Co3Cu4 in R-3m, +3% biaxial strain in the (0001) plane by PET-OMat-S (machine-learned potential) -> energy relative to the unstrained cell 20.48 meV/atom, mean in-plane stress, positive in tension 9.064 GPa
orthorhombic MgCd2Zn3O6 (magnesium cadmium zinc oxide) in C222, No. 21, +1% (010) biaxial strain, out-of-plane dimension fixed by HSE06@PBE -> calculated band gap 1.99 eV
LaYO3 in P3m1 by LDA -> energy of formation -3.81 eV per atom
orthorhombic HfMoP2 (hafnium molybdenum phosphide) in Imm2, No. 44, under uniaxial strain of -2.4% in the [001] direction by PBE -> mean Fermi velocity 3.102 10⁵ m/s, energy relative to the unstrained cell 5.773 meV/atom, uniaxial stress, positive in tension -4.761 GPa
tantalum diselenide, ultrathin sheet, lattice parameters set to TaS2 values by PBE -> work function 5.24 eV
RbTlMnO4 in P1 by PBE+U -> lattice constant a 6.039 Å, lattice constant b 6.069 Å, lattice constant c 9.286 Å
Ge3Si in R3m by HSE06 -> calculated band gap 0.90 eV
monoclinic ordered Ga0.5Al0.5 in Cm, No. 8, shear strain of +6.75% between the [001] and [010] directions by PET-MAD-S 1.6 (machine-learned potential) -> energy relative to the unstrained cell 3.407 meV/atom, shear stress 0.959 GPa